Calculated properties

Cl2 Pt1 Te1, neutral missing Pt atom in a sheet, 32-atom cell by DFT-PBEsol (remark: doubtful) → electron affinity 5.51 eV
tetragonal Cs1 K2 O2 Rh1 (#139) by HISS → calculated maximum gap around the Fermi energy 2.942 eV, calculated E_gap (HOMO-LUMO) 2.942 eV, maximum site-projected spin moment 1.311 μ_B
trigonal Ag5 Cu4 (#157) by SCAN+rVV10 (remark: doubtful: it includes the strain energy of another functional's geometry) → ΔEf 0.12 eV atom⁻¹
tetragonal Cu1 Sb1 Ti1(001) (#139), 20.1 Å film by PBEsol+DMFT → calculated bandgap energy 0.00 eV
monoclinic La3 N1 Se1 Te1(110) (#11), 7.6 Å film by HSE03 → WF 2.49 eV
tetragonal Al2 Ta3(101) (#127), 10.8 Å film by DFT-HSE06 → calculated bandgap energy 0.00 eV
WMo3Se6Te2 (Cm), P substituting for Se (site 1 of 3), 1 in 12 by r2SCAN+rVV10 → length of lattice vector a 6.733 Å, lattice parameter b 26.46 Å, unit cell dimension c 3.367 Å, ⟨dNN⟩ (dopant site, 3-fold coordination) 2.408 Å, volumetric strain based on volume per atom -1.380 %
hexagonal Ga1 Mg1 Pd2 (#194) by TM → electronic DOS in a window of about ±0.4 eV centered on the Fermi energy 0.405 states/eV per atom
tetragonal Ru5 Si4 Ti1(110) (#123), 6.2 Å film by DFT-r2SCAN → surface energy per unit area 1.91 J/m2
trigonal ordered In0.25Al0.75P0.25As0.75 (#156) by DFT (LDA) → calculated bandgap energy 0.95 eV
L12 TiIr3 (Pm-3m), (111) surface, 4.4 Å film by DFT-HSE06 (remark: doubtful) → electronic DOS in a window of about ±0.2 eV centered on the Fermi energy 0.479 states/eV per atom
trigonal C4 Mo1 Si1 W2 (#156), neutral missing C atom (next to 3 Mo and 1 W), 32-atom cell by DFT-r2SCAN → electronic DOS in a window of about ±0.4 eV centered on the Fermi energy 0.475 states/eV per atom
Y3TaPt12 (P4/mmm), neutral Pt-on-Y antisite (site 2 of 2), 32-atom cell, from the pure elements by DFT-HSE06 (remark: doubtful: it includes the strain energy of another functional's geometry) → formation energy 5.14 eV
tetragonal Pd8 Ru1 (#139) by DFT-PBEsol → net magnetization 0.37 μB per atom
TaNiSi (P-62m), (10-10) surface, 21.2 Å film by DFT-HSE06 → calculated bandgap energy 0.00 eV
monoclinic Hf2 N5 Nb1 Zr2 (#5), W dopant on a Zr site (site 1 of 2), 1 in 6 by DFT-r2SCAN → electronic DOS in a window of about ±0.4 eV centered on the Fermi energy 0.306 states/eV per atom
PdAg3, (100) film, about 12 Å thick ({0001} on the underlying hexagonal axes), with Zn for the outermost Ag by DFT-PBEsol → nearest-neighbor distance averaged over all atoms 2.685 Å, distance between the outermost atomic planes 9.099 Å, distance from a substituted site to the nearest host atom in the film 2.582 Å
trigonal C2 Nb2 Ta1 V1(11-20) (#156), 4.6 Å film by r2SCAN+SOC (remark: doubtful) → WF 3.40 eV
orthorhombic Ge1 O2(100) (#62), 9.7 Å film by DFT (LDA) (remark: doubtful: it includes the strain energy of another functional's geometry) → surface energy per unit area 1.10 J/m2
HfMnIr2 (Fm-3m), (110) surface, 4.4 Å film by DFT-HSE06 (remark: doubtful: it includes the strain energy of another functional's geometry) → surface energy per unit area 2.16 J/m2
Lu2Si2O7 (C2/m), V substituting for Si, 1 in 6 by r2SCAN+rVV10 → calculated E_gap (HOMO-LUMO) 0.848 eV
hexagonal K1 O2 Y1(11-20) (#194), 3.4 Å film by N12-SX → ionization energy 4.75 eV
auricupride (AuCu3), Sb dopant on a Cu site, 1 in 24 by DFT (LDA) → electronic DOS in a window of about ±0.4 eV centered on the Fermi energy 0.292 states/eV per atom
orthorhombic Al1 Fe2 Pt3(010) (#65), 17.5 Å film by DFT-HSE06 (remark: doubtful: it includes the strain energy of another functional's geometry) → surface energy per unit area 1.91 J/m2
orthorhombic In1 S6 Sb3 (#36), ultrathin sheet, 2 layers by rVV10 → electron affinity 4.72 eV
tetragonal F2 Mn1 S2 Sr2 (#115), Cr dopant on a Mn site, 1 in 4 by DFT-r2SCAN → substitution energy E_sub 1.23 eV
monoclinic Cl2 I4 Rb2 Th1 (#12), neutral missing I atom, 36-atom cell, from the pure elements by DFT-r2SCAN → formation energy 3.49 eV
orthorhombic Al3 Au2 Hf2 Ir1 Zr1 (#38), neutral missing Au atom, 36-atom cell by rev-vdW-DF2 → electronic DOS in a window of about ±0.4 eV centered on the Fermi energy 0.603 states/eV per atom
tetragonal Hf3 Si2 (#127), Pd dopant on a Si site, 1 in 12 by DFT-HSE06 → substitution energy E_sub 1.23 eV
cubic Al1 Au1 Sc1 Zn1(110) (#216), 11.4 Å film by DFT-r2SCAN → nearest-neighbor distance averaged over all atoms 2.709 Å, film thickness t from the outermost nuclear positions 10.20 Å, shortest nearest-neighbor distance 2.629 Å
stannite-type Cu2ZnSiTe4, In dopant on a Si site, 1 in 4 by r2SCAN+SOC (remark: doubtful: it includes the strain energy of another functional's geometry) → substitution energy E_sub -0.88 eV
trigonal Al2 Ga3 In1 N6 (#157), C dopant on a N site (next to 1 Al and 3 Ga), 1 in 18 by PBEsol+D3 (remark: doubtful: it includes the strain energy of another functional's geometry) → substitution energy E_sub 4.51 eV